Calculated properties

| formula | symmetry | system | functional | result |
|---|---|---|---|---|
| Ga5P2As2Sb(100) surface | #44 | t_film = 4.0 Å | PET-MAD-S 1.6 (machine-learned potential) | surface energy 0.56 J/m² |
| AlInO3 | R3c | neutral Al vacancy, 40-atom cell | r2SCAN+D3(BJ)-ATM | net spin moment of the cell 3 μB; largest spin moment on one atom 0.496 μB |
| InGa5P3Sb3 | Pm | - | PBEsol | mean distance from Sb to its 4 nearest neighbours 2.631 Å |
| TaSnSe4 | #164 | neutral point defect v(Sn), simulation box of 24 atoms | PBE+D3(BJ) | mean outward shift of the defect site's first shell of neighbours -0.118 Å; largest shift of a host atom 0.129 Å |